Computed values

* In2GeSiO7 (Cm): r2SCAN meta-GGA V/N 12.5 Å3/atom
* HfO6Pb2Sn (Fm-3m, no. 225): DFT (PBE) V/N 14.2 Å3/atom